DFT results

## Al12MoWTa2 in No. 47, sheared by +4.5% between the [001] and [010] axes
LDA results
calculated band-gap energy: 0.00 eV

## RuTiSr2O6 in No. 87
PBEsol results
cell parameter a: 5.505 Å
c: 7.820 Å
volumetric mass density: 5.889 g/cm^3
average distance from each atom to its closest neighbor: 2.087 Å
min. O–1NN distance: 1.944 Å
maximum first-shell bond length around oxygen: 1.964 Å